DFT results

We ran MN12-SX on the neutral O vacancy in KPO<sub>2</sub>H<sub>2</sub> [C2/c] (24 atoms per supercell) and found that its calculated widest DOS gap near the Fermi level E<sub>F</sub> is 4.484 eV and its calculated ε(lowest unoccupied) − ε(highest occupied) is 4.484 eV.